HSEsol predicts that tetragonal Ga2 Mo1 Rh3 (space group P4/mmm, No. 123) has a bulk modulus of 267 GPa. DFT-PBEsol predicts that trigonal Cr2 Fe1 Ir9 (space group P3̄m1, No. 164) has a bulk modulus of 336 GPa. hybrid DFT (HSE06) predicts that tetragonal Al1 Sb2 Tl1 (space group I4̄2d, No. 122) has a bulk modulus of 46 GPa. DFT-PBEsol gives trigonal As1 O6 Sn1 V1 (space group P312, No. 149) (remark: not the ground state) a bulk modulus of 156 GPa. hybrid DFT (HSE06) gives RbNa2AgS2 (space group Pnnm) a bulk modulus of 15 GPa. HSE12s predicts that tetragonal Ca1 Rh3 Sc2 (space group P4/mmm, No. 123) has a bulk modulus of 114 GPa. hybrid DFT (HSE06) gives orthorhombic Cs1 H1 Sn1 (space group Ama2, No. 40) a bulk modulus of 12 GPa. MACE-MPA-0 (machine-learned potential) predicts that tetragonal ordered La₅Mg₀.₅Cd₀.₅ (space group I4/mmm, No. 139) has a bulk modulus of 28 GPa. DFT-PBEsol predicts that monoclinic ordered AuAlS₀.₅Se₁.₅ (space group C2, No. 5) has a bulk modulus of 40 GPa. PET-OMat-S (machine-learned potential) predicts that tetragonal Ni3 W1 Zn2 (space group P4/mmm, No. 123) has a bulk modulus of 173 GPa. DFT-PBEsol predicts that hexagonal Al2 Pd3 Y1 (space group P6/mmm, No. 191) has a bulk modulus of 137 GPa. PET-OMat-S (machine-learned potential) predicts that cubic ordered Ta₀.₅Nb₀.₅ (space group Fd3̄m, No. 227) has a bulk modulus of 175 GPa. DFT-PBEsol predicts that trigonal Ca2 H2 Se1 (space group P3̄m1, No. 164) has a bulk modulus of 48 GPa. PET-MAD-S 1.6 (machine-learned potential) predicts that monoclinic Ge1 Si1 Sn1 Sr2 (space group Pm, No. 6) has a bulk modulus of 37 GPa. DFT-PBEsol gives monoclinic S3 Sc2 (space group C2/c, No. 15) a bulk modulus of 65 GPa. DFT-PBEsol gives rhombohedral Cl6 Fr1 Pt1 (space group R3̄m, No. 166) a bulk modulus of 12 GPa. DFT-PBEsol gives trigonal Cd1 Pb2 S3 (space group P3̄m1, No. 164) a bulk modulus of 67 GPa. DFT-PBEsol gives tetragonal Ag1 In2 La1 Mg3 (space group P4̄m2, No. 115) a bulk modulus of 52 GPa. DFT-PBEsol gives MgHgSi2P4 (space group I-4) a bulk modulus of 81 GPa. DFT-PBEsol predicts that tetragonal F1 H2 Mg1 Rb1 (space group P4/mmm, No. 123) has a bulk modulus of 45 GPa. SevenNet-l3i5 (machine-learned potential) gives AuAgCu (space group Imm2) (remark: doubtful: it relaxed to a cell whose proportions differ from the given one's by over 8%) a bulk modulus of 119 GPa. DFT-PBEsol predicts that orthorhombic Au1 In1 Rh1 Y1 (space group Pmmm, No. 47) has a bulk modulus of 121 GPa. DFT-PBEsol gives monoclinic Ge2 O7 Sc1 Y1 (space group C2, No. 5) a bulk modulus of 131 GPa. PET-OMat-S (machine-learned potential) predicts that tetragonal Ag4 Bi1 Sn1 (space group P4/mmm, No. 123) has a bulk modulus of 64 GPa.